Crystal, Symmetry, Case, Functional, Remark, Result
Ga5CoTi, "P4/mmm, tetragonal", +1% uniaxial strain along [001], rev-vdW-DF2, -, density of electronic states g(E) within roughly 0.2 eV on either side of the Fermi level 0.409 states/eV per atom; strain energy per atom 0.152 meV atom⁻¹; uniaxial tensile stress (negative in compression) 1.310 GPa
Fe2LaSi2, "I4/mmm, tetragonal", -, r2SCAN, -, density of electronic states g(E) within roughly 0.2 eV on either side of the Fermi level 0.574 states/eV per atom
Mg2SbTe2, "P6_3/mmc, hexagonal", -, LDA, doubtful, density of electronic states g(E) within roughly 0.2 eV on either side of the Fermi level 0.902 states/eV per atom
Ti2TaAlRu4, P4/mmm, -, PBE, -, density of electronic states g(E) within roughly 0.2 eV on either side of the Fermi level 0.187 states/eV per atom